Computed values

Compound & Space group & Theory & c$_{11}$ [GPa] & c$_{12}$ [GPa] & c$_{44}$ [GPa] \\
\hline
PtNiAl$_{2}$ & Fm$\bar{3}$m, No. 225 & EAM (force field) & 82.62 & 126.1 & 45.32 \\
MgRhCuSn & F$\bar{4}$3m, No. 216 & SevenNet-l3i5 (machine-learned potential) & 103.1 & 112.5 & 36.26 \\